tetragonal CaBe(CO3)2 (No. 122) / r2SCAN / rigidity modulus 42 GPa / elastic modulus 109 GPa
monoclinic thallium silver copper telluride TlAg2CuTe2 (No. 12) / r²SCAN+rVV10 / rigidity modulus 9 GPa / elastic modulus 26 GPa
TlF (Fm-3m) / r2SCAN / rigidity modulus 10 GPa / elastic modulus 28 GPa
ZrReOs (Cmcm) / r2SCAN / rigidity modulus 80 GPa / elastic modulus 219 GPa
orthorhombic scandium nickel phosphide ScNiP (No. 62) / r2SCAN / rigidity modulus 97 GPa / elastic modulus 242 GPa
orthorhombic bismuth(III) oxide (No. 36) / r²SCAN+rVV10 / rigidity modulus 13 GPa / elastic modulus 33 GPa; vs expt.: Bi2O3 (β (tetragonal)): Young's modulus 90 GPa (490 nm film on fused quartz, (021) oriented, nanoindentation)
EuIr2Ga2 (I4/mmm) / r2SCAN / rigidity modulus 52 GPa / elastic modulus 136 GPa
monoclinic cerium magnesium fluoride CeMgF6 (No. 14) / r²SCAN+U / rigidity modulus 18.5 GPa / elastic modulus 32 GPa
LiIrPb (Pnma) / r2SCAN / rigidity modulus 27 GPa / elastic modulus 70 GPa
TlSbO4 (Cmmm) / r²SCAN+rVV10 / rigidity modulus 45 GPa / elastic modulus 122 GPa
elpasolite Cs2NaLaF6 / r2SCAN / rigidity modulus 17.5 GPa / elastic modulus 45 GPa
tetragonal lithium beryllium nitride LiBeN (No. 129) / PBE / rigidity modulus 82 GPa / elastic modulus 201 GPa